DFT results

Compound & Space group & System & Functional & Result & observed \\
\hline
YMoO3 & Pnma & - & r²SCAN & elongation of the equilibrium crystal shape 1.02; equilibrium morphology flatness 1.02; area fraction of the dominant facet family in the Wulff shape 45 %; mean surface energy of the equilibrium morphology 1.63 J m-2; formation energy of a 5 nm nanoparticle -2.652 eV/atom; equilibrium morphology sphericity 0.952 & - \\
Pd$_4$ZnSi & Pmc2$_1$ & - & r²SCAN & volume per atom 14.2 Å³ per atom & - \\
LaBiO3 & R3c & - & r2SCAN+rVV10 & compression modulus 63 GPa & - \\
Ag$_8$Cd$_{15}$Ga$_8$SnS$_{32}$ & P1 & - & HSEsol & volume per atom 22.9 Å³ per atom & - \\
Hf5Ga2C3 & R-3m & - & r²SCAN & magnetization M 0.00 μB per atom & - \\
GdTeI & Pmmn & - & r²SCAN & largest atomic magnetic moment 7.02 μB; net magnetization 0.00 T; ferromagnetic stabilization energy relative to the lowest competing magnetic order -4 meV per magnetic atom & - \\
Ca7YF16 & Fm-3m & (111) surface & r²SCAN & surface energy per unit area 0.41 J m-2 & - \\
anatase TiO$_2$ & - & - & r2SCAN+U+rVV10 & mass density 3.88 g/cm3; formation energy ΔE$_{cp}$ relative to the most competing phases 10 meV per atom & density 3.9 g/cm³ (anatase) \\
LiCuIn2Se4 & I-4 & - & r²SCAN & magnetization M 0.00 μB per atom & - \\
Tl4Au6Se5 & P31m & - & r2SCANh & volume per atom 29.4 Å³ per atom & - \\
SmPd2Al3 & P6/mmm & (30-31) surface & r²SCAN & surface energy per unit area 1.58 J m-2 & - \\
Fe$_3$Ni$_4$Ga & I4/mmm & neutral missing iron atom (V$_\text{Fe}$), iron-rich environment & r²SCAN & energy of formation 1.37 eV & - \\
Mg$_3$Se$_2$S & Cc & - & r²SCAN & volume per atom 25.0 Å³ per atom & - \\
Nb$_5$P$_4$ & I4/m & - & r²SCAN & formation energy from the elements -0.87 eV/atom & - \\
GeSiS4 & I-4 & - & HSE & computed E$_g$^dir 3.79 eV; computed E$_g$ (with SOC) 3.47 eV & - \\
Co$_8$N & Fm$\bar{3}$m & (110) surface & r²SCAN & surface energy per unit area 2.27 J m-2 & - \\
LaY & R3m & (0001) surface & r²SCAN & surface energy per unit area 0.71 J m-2 & - \\
CsCu$_2$NbTe$_4$ & Pna2$_1$ & - & r2SCAN+rVV10 & G 12 GPa; elastic modulus 31 GPa & - \\
Zn$_5$Al$_2$S$_8$ & I$\bar{4}$m2 & - & HSE06 with spin-orbit coupling & offset of the lowest direct bandgap above the fundamental bandgap (HSE06 hybrid functional with spin–orbit interaction) 0.00 eV; E$_g$(HSE06) − E$_g$(HSE06+SOC) 0.02 eV & - \\
chalcopyrite LiInTe$_2$ & - & - & r2SCAN+rVV10 & {001} Wulff area fraction 0.0 % & - \\
Pb2Pa2O7 & Cmmm & - & HSE & computed E$_{gap}$ 3.20 eV & - \\
Cu$_2$SiTe$_2$Se & Cmc2$_1$ & - & r²SCAN & mass density 5.62 g/cm3; formation energy ΔE$_{cp}$ relative to the most competing phases 64 meV per atom; cohesive energy 3.41 eV/atom & - \\
Co$_3$Ga$_2$ & P4/mmm & - & r²SCAN & computed E$_{gap}$ 0.00 eV & - \\
Zr$_{15}$SnO$_{32}$ & P1 & (111) surface & r²SCAN & surface energy per unit area 1.19 J m-2 & - \\